formula	symmetry	case	method	result
Ni9ZnSb2	P4/mmm	-	DFT (PBEsol)	density of states within about 0.4 eV of the Fermi level 0.825 states/eV per atom; spin polarisation near the Fermi level -6.88 %; shear modulus (Hill average) 85.87 GPa; Young's modulus (Hill average) 224.8 GPa; elastic constant C11 289.4 GPa; elastic constant C12 142.5 GPa
Hf5ZrSe8	P1	+1% uniaxial strain along [001]	MVS	density of states within about 0.4 eV of the Fermi level 0.447 states/eV per atom
PtTe2	Pnma	-	rev-vdW-DF2	density of states within about 0.4 eV of the Fermi level 0.418 states/eV per atom; energy relative to the octahedral (1T) structure 55.71 meV/atom
barium chromate(V)	R$\bar{3}$m	-	AM05	density of states within about 0.4 eV of the Fermi level 0.407 states/eV per atom; spin polarisation near the Fermi level 95.20 %; largest spin moment on one atom 0.859 μB